| compound | space group | functional | result |
|---|---|---|---|
| LaHfCo | P4/nmm | r²SCAN | EFG tensor eigenvalue V_zz for La 9.26 ×10²¹ V/m²; η of the EFG at La 0.00; absolute value of the nuclear quadrupole coupling constant of lanthanum 46.1 MHz; highest pure quadrupole resonance frequency of lanthanum 9.88 MHz; EFG tensor eigenvalue V_zz for Hf 16.3 ×10²¹ V/m²; η of the EFG at Hf 0.00 |
| hexagonal Ni1 Rh2 Zn3 Zr3 | No. 189 | r²SCAN | EFG tensor eigenvalue V_zz for Zr 3.00 ×10²¹ V/m²; η of the EFG at Zr 0.38; absolute value of the nuclear quadrupole coupling constant of zirconium 12.8 MHz; highest pure quadrupole resonance frequency of zirconium 3.73 MHz; EFG tensor eigenvalue V_zz for Ni 0.78 ×10²¹ V/m²; η of the EFG at Ni 0.00 |
| monoclinic Ga5 La4 Pd2 | No. 10 | r²SCAN | EFG tensor eigenvalue V_zz for Pd 15.4 ×10²¹ V/m²; η of the EFG at Pd 0.42; absolute value of the nuclear quadrupole coupling constant of palladium 245 MHz; highest pure quadrupole resonance frequency of palladium 71.2 MHz |
| Nb12In3Sb | Pmmm | r²SCAN | EFG tensor eigenvalue V_zz for Sb 0.53 ×10²¹ V/m²; η of the EFG at Sb 0.54; absolute value of the nuclear quadrupole coupling constant of antimony 6.98 MHz; highest pure quadrupole resonance frequency of antimony 1.99 MHz |
| CaGa2I8 | C2/m | r²SCAN+rVV10 | EFG tensor eigenvalue V_zz for Ca -0.45 ×10²¹ V/m²; η of the EFG at Ca 0.17; absolute value of the nuclear quadrupole coupling constant of calcium 0.447 MHz; highest pure quadrupole resonance frequency of calcium 0.096 MHz; EFG tensor eigenvalue V_zz for Ga -2.79 ×10²¹ V/m²; η of the EFG at Ga 0.03 |
| CsRb2Mo3F12 | R-3m | r²SCAN+U | EFG tensor eigenvalue V_zz for Cs 8.82 ×10²¹ V/m²; η of the EFG at Cs 0.00; absolute value of the nuclear quadrupole coupling constant of cesium 0.731 MHz; highest pure quadrupole resonance frequency of cesium 0.157 MHz; EFG tensor eigenvalue V_zz for Rb -3.72 ×10²¹ V/m²; η of the EFG at Rb 0.00 |
| tetragonal Cl1 Mo1 Na3 O4 | No. 129 | r²SCAN | EFG tensor eigenvalue V_zz for Mo -4.41 ×10²¹ V/m²; η of the EFG at Mo 0.00; absolute value of the nuclear quadrupole coupling constant of molybdenum 2.34 MHz; highest pure quadrupole resonance frequency of molybdenum 0.703 MHz; EFG tensor eigenvalue V_zz for O 1.73 ×10²¹ V/m²; η of the EFG at O 0.68 |
| orthorhombic Au1 Y1 Zn1 | No. 62 | r²SCAN | EFG tensor eigenvalue V_zz for Y 1.35 ×10²¹ V/m²; η of the EFG at Y 0.29; EFG tensor eigenvalue V_zz for Zn 7.08 ×10²¹ V/m²; η of the EFG at Zn 0.02; absolute value of the nuclear quadrupole coupling constant of zinc 20.9 MHz; highest pure quadrupole resonance frequency of zinc 6.27 MHz |
| trigonal Cu8 Pd1 Sc3 | No. 156 | r²SCAN | EFG tensor eigenvalue V_zz for Pd 1.23 ×10²¹ V/m²; η of the EFG at Pd 0.00; absolute value of the nuclear quadrupole coupling constant of palladium 19.7 MHz; highest pure quadrupole resonance frequency of palladium 5.90 MHz |
| rhombohedral Ac1 Cl6 Cs1 Tl2 | No. 146 | r²SCAN+rVV10 | EFG tensor eigenvalue V_zz for Cs 7.26 ×10²¹ V/m²; η of the EFG at Cs 0.00; absolute value of the nuclear quadrupole coupling constant of cesium 0.602 MHz; highest pure quadrupole resonance frequency of cesium 0.129 MHz; EFG tensor eigenvalue V_zz for Ac 6.85 ×10²¹ V/m²; η of the EFG at Ac 0.00 |
| rhombohedral Co3 Hf4 Rh1 | No. 166 | r²SCAN | EFG tensor eigenvalue V_zz for Rh -1.28 ×10²¹ V/m²; η of the EFG at Rh 0.00 |
| tetragonal Co1 Rh1 W2 | No. 139 | r²SCAN | EFG tensor eigenvalue V_zz for W 5.41 ×10²¹ V/m²; η of the EFG at W 0.00; EFG tensor eigenvalue V_zz for Co 0.42 ×10²¹ V/m²; η of the EFG at Co 0.00; absolute value of the nuclear quadrupole coupling constant of cobalt 4.24 MHz; highest pure quadrupole resonance frequency of cobalt 0.908 MHz |
| SrMo4O12 | Im-3m | r²SCAN+U | EFG tensor eigenvalue V_zz for Sr 0.00 ×10²¹ V/m²; EFG tensor eigenvalue V_zz for Mo -2.32 ×10²¹ V/m²; η of the EFG at Mo 0.00; absolute value of the nuclear quadrupole coupling constant of molybdenum 1.23 MHz; highest pure quadrupole resonance frequency of molybdenum 0.370 MHz; EFG tensor eigenvalue V_zz for O 2.78 ×10²¹ V/m² |
| Sr3ZnGe2 | Pnma | r²SCAN | EFG tensor eigenvalue V_zz for Zn 9.63 ×10²¹ V/m²; η of the EFG at Zn 0.04; absolute value of the nuclear quadrupole coupling constant of zinc 28.4 MHz; highest pure quadrupole resonance frequency of zinc 8.52 MHz |
| TiPtBi | R-3m | r²SCAN+rVV10 | EFG tensor eigenvalue V_zz for Ti 3.64 ×10²¹ V/m²; η of the EFG at Ti 0.00; absolute value of the nuclear quadrupole coupling constant of titanium 21.7 MHz; highest pure quadrupole resonance frequency of titanium 4.65 MHz; EFG tensor eigenvalue V_zz for Bi 12.1 ×10²¹ V/m²; η of the EFG at Bi 0.00 |
| Zr2ON2 | Cc | r²SCAN | EFG tensor eigenvalue V_zz for O -2.10 ×10²¹ V/m²; η of the EFG at O 0.50; absolute value of the nuclear quadrupole coupling constant of oxygen 1.30 MHz; highest pure quadrupole resonance frequency of oxygen 0.374 MHz |